Crystal  System  Method  Remark  Excess s-electron population in the atomic sphere over that of the same atom in the absence of the defect
reduced-density amorphous InGaZnO₄ (ρ = 4.75 g cm⁻³)  Zn atom (with a share of the trapped electrons; neighbours O at 1.91, 2.00 and 2.12 Å; nearest metal In at 2.63 Å; 4.03 Å from the defect) at interstitial H (charge -1; as a hydroxyl; nearest metals Zn at 2.4 Å, In at 2.7 Å, Ga at 3.0 Å, Zn at 3.4 Å and Zn at 4.0 Å)  r²SCAN  a learned potential made the glass; metals trap two of the electrons, and in HSE06 such forms are almost never as stable as charge +1; includes a lasting rearrangement of the glass  0.05
a-InGaZnO (In:Ga:Zn = 1:1:2)  In atom (with a share of the trapped electrons; neighbours O at 2.10, 2.10, 2.19 and 2.21 Å; nearest metal In at 2.78 Å; 2.6 Å from the defect) at an O vacancy holding one H (charge -1; as H on metal; the missing O was bonded to 3 In and 1 Zn; nearest metals Zn at 1.9 Å, In at 2.2 Å, In at 2.6 Å, In at 3.1 Å and Zn at 3.7 Å)  r²SCAN  a learned potential made the glass; metals trap two of the electrons, and in HSE06 such forms are almost never as stable as charge +1; includes a lasting rearrangement of the glass  0.05
amorphous In-Ga-Zn oxide (In:Ga:Zn = 2:1:2)  Ga atom (with a share of the trapped electrons; neighbours O at 1.86, 1.90 and 1.92 Å; nearest metal In at 2.59 Å; 2.45 Å from the defect) at interstitial H (charge -1; as a hydroxyl; nearest metals Zn at 2.3 Å, Ga at 2.5 Å, Ga at 2.5 Å, Zn at 2.6 Å and Zn at 2.8 Å)  r²SCAN  a learned potential made the glass; metals trap two of the electrons, and in HSE06 such forms are almost never as stable as charge +1  0.10
amorphous In-Ga-Zn oxide (In:Ga:Zn = 2:1:1)  Ga atom (with a share of the trapped electrons; neighbours O at 1.85, 1.94 and 2.01 Å; nearest metal Ga at 2.64 Å; 1.59 Å from the defect) at an O vacancy (charge 0; the missing O was bonded to 1 In and 2 Ga; nearest metals Ga at 1.6 Å, Ga at 1.6 Å, In at 2.1 Å, Zn at 3.2 Å and In at 3.2 Å)  r²SCAN  a learned potential made the glass  0.07